| Formula | System | Functional | Remark | Thermodynamically stable charge state with E<sub>F</sub> at the valence band maximum of amorphous InGaZnO<sub>4</sub> [e] |
|---|---|---|---|---|
| missing O atom with N added, near the boundary of amorphous Al<sub>2</sub>O<sub>3</sub> on amorphous InGaZnO<sub>4</sub> | within non-crystalline InGaZnO<sub>4</sub>, 1.6 Å from interface no. 2 | HISS | one site in one model; shallow levels aren't counted; includes a wider rearrangement of the stack; a more oxidized form may be more stable | 5 |